DFT results

Task: estimate the r²SCAN+rVV10 result for a free-standing (0001) film of 6 cation layers cut from wurtzite (P63mc) AlN (2×2 cell, with 1 × (F⁻ added on the positive face and H⁺ added on the negative face) per 33 Å² cell, faces named by its polarization as cut) (remark: not checked against measurements; the film left that phase as it relaxed, and what it became depends on the search; sensitive to the arrangement of H; the k-mesh can miss a band edge).
Answer: ionisation energy (polarization's positive face) 7.76 eV, ionisation energy (polarization's negative face) 3.94 eV, electron affinity (polarization's positive face) 5.14 eV, electron affinity (polarization's negative face) 1.32 eV and theoretical band gap (counting any surface states) 2.6 eV

Task: estimate the one-shot HSE06 on r²SCAN+rVV10 orbitals and geometries result for a free-standing fluorite (Fm-3m) CeO2(100) slab with 6 cation layers (biaxially strained by +2%, no adsorbates) (remark: not checked against measurements; the k-mesh can miss a band edge).
Answer: ionisation energy (mean of both faces) 7.66 eV

Q: What does one-shot HSE06 on r²SCAN+rVV10 orbitals and geometries give for an unsupported 8-cation-layer Hf0.5Zr0.5O2 (100) slab cleaved from the tetragonal P42/nmc phase (indexed using lattice parameters 3.6, 3.6 and 5.2 Å, alternating planes of hafnium and zirconium, uptake of 5 H2O per 37 Å² cell on each face) (remark: not checked against measurements; it may have no barrier to the lower form; some molecules are loosely bound and turn easily; sensitive to the arrangement of H; only metastable; the k-mesh can miss a band edge)?
A: The ionisation energy (mean of both faces) is 6.70 eV and the electron affinity (mean of both faces) is 0.76 eV.

Task: estimate the r²SCAN+rVV10 result for a substrate-free TiO2 film (tetragonal rutile, P42/mnm) with (110) orientation and 6 layers of cations (2×1 supercell, non-passivated, 1 Be_Ti and 1 V_O in each 38 Å² cell, dopants placed in the outermost cation layer) (remark: not checked against measurements; the k-mesh can miss a band edge).
Answer: ionisation energy (face near the dopants) 7.73 eV, ionisation energy (far face) 7.63 eV, electron affinity (face near the dopants) 5.39 eV, electron affinity (far face) 5.29 eV and theoretical band gap (counting any surface states) 2.3 eV